{"formula": "C10H16N2O8Pd", "sg": "P1", "case": "at 0.5 GPa", "xc": "rVV10", "largest C–ligand distance in the first coordination shell [Å]": 1.502, "relative volume change [%]": -2.154}
{"formula": "AlAuB4", "sg": "P6/mmm", "case": "at 9 GPa", "xc": "MN12-L", "density of states N(E) averaged over approximately E_F ± 0.2 eV [states/eV per atom]": 0.121}
{"formula": "indium bismuthide", "sg": "P2/m", "case": "P2/m order with 42% unlike pairs", "xc": "r²SCAN", "mass density [g cm⁻³]": 8.910, "average distance from each atom to its closest neighbor [Å]": 3.132, "cell parameter a [Å]": 7.178, "length of lattice vector b [Å]": 5.588, "unit-cell parameter c [Å]": 9.306, "conventional unit cell angle β [deg]": 104.1}
{"formula": "ZrSeTe", "sg": "I212121", "case": "+1% uniaxial strain along [010], other dimensions held", "xc": "GW (G₀W₀@HSE06)", "calculated lowest direct band-gap energy E_dir [eV]": 2.677, "50th-percentile optical transition energy [eV]": 5.089}
{"formula": "intermetallic NiAgAu2In2", "sg": "P3m1", "xc": "r²SCAN", "mass density [g cm⁻³]": 12.29, "average distance from each atom to its closest neighbor [Å]": 2.714, "cell parameter a [Å]": 4.588, "unit-cell parameter c [Å]": 5.856, "mean distance between the gold site and the 14 closest atoms [Å]": 3.063}
{"formula": "CsK5As2", "sg": "P3m1", "xc": "PET-OMAD-S (machine-learned potential)", "arithmetic mean of the Voigt and Reuss shear moduli [GPa]": 7.10, "modulus of elasticity (Hill average) [GPa]": 18.04, "elastic stiffness c11 [GPa]": 23.51, "elastic stiffness c12 [GPa]": 9.97, "elastic stiffness c13 [GPa]": 5.81, "elastic stiffness c33 [GPa]": 27.85}
{"formula": "HfSn4Se10 (hafnium tin selenide)", "sg": "P-3m1", "case": "-0.75% biaxial strain in the (0001) plane", "xc": "r2SCAN+D3(BJ)", "out-of-plane strain ε_⊥ for the (0001) orientation [%]": 0.555}
{"formula": "intermetallic Zr2Ta3Cr", "sg": "R-3m", "xc": "PET-OMat-S (machine-learned potential)", "mean atomic volume [A^3/atom]": 19.1}
{"formula": "Li9NS3", "sg": "Pm-3m", "xc": "GGA-PBEsol", "absorption edge at α = 10 μm⁻¹ [eV]": 3.942, "reflectance at 589 nm [%]": 16.35, "index of refraction at 589 nm": 2.358, "589 nm extinction coefficient": 0.000, "index of refraction at 193 nm": 2.233, "193 nm extinction coefficient": 1.764}
{"formula": "Al8Ge", "sg": "I4/mmm", "xc": "HSE", "B_0 [GPa]": 79}
{"formula": "Mn5Ni", "sg": "Amm2", "case": "+3% uniaxial strain along [010]", "xc": "GGA-PBEsol", "mean atomic volume [A^3/atom]": 10.5}
{"formula": "Ca2MnSe3 (calcium manganese selenide)", "sg": "Cmcm", "case": "spins alternating (001) planes", "xc": "GGA-PBEsol", "total magnetic moment per atom [μB/atom]": 0.00}
{"formula": "SrPt2As (strontium platinum arsenide)", "sg": "I-42d", "xc": "HSE", "density of states N(E) averaged over approximately E_F ± 0.2 eV [states/eV per atom]": 0.186}
{"formula": "PtPd2Al", "sg": "Fmmm", "case": "-1% uniaxial strain along [100]", "xc": "r²SCAN", "calculated band gap [eV]": 0.00}
{"formula": "intermetallic WTi4", "sg": "C2/m", "xc": "EAM (force field)", "mean atomic volume [A^3/atom]": 17.5}
{"formula": "FeCo3Pd", "sg": "P1", "case": "P1 order", "xc": "EAM (force field)", "mean atomic volume [A^3/atom]": 12.1}